Calculations on L-SbOF [Pnma] with HSE yield a calculated electronic band gap of 4.3 eV.

With r²SCAN, we obtain for Dy6ReO12 [R-3] (remark: 4f levels left out) a calculated electronic band gap of 0.5 eV.

Calculations on Al3BS2 [P63/mmc] with HSE yield a calculated electronic band gap of 1.4 eV.

With HSE, we obtain for PtHfO4 [Imma] a calculated electronic band gap of 2.7 eV.

Calculations on Tl3TeO6 [R3] with HSE yield a calculated electronic band gap of 0.9 eV.

With r²SCAN, we obtain for WB3As5 [P63mc] a calculated electronic band gap of 0.4 eV.

Calculations on V2Os7C [P-3m1] with HSE yield a calculated electronic band gap of 0.0 eV.

With r2SCAN+rVV10, we obtain for KBaPrTeS2 [Cmcm] (remark: 4f levels left out) a calculated electronic band gap of 0.8 eV.

Calculations on Hg3S2O7 [P1] with HSE yield a calculated electronic band gap of 3.3 eV.

With r²SCAN, we obtain for La2AcPo3 [Immm] a calculated electronic band gap of 0.0 eV.

Calculations on TlSbO2 [Pbcm] with GGA-PBEsol yield a calculated electronic band gap of 1.2 eV.

With HSE, we obtain for KNaAuSb [Pmmn] a calculated electronic band gap of 1.1 eV.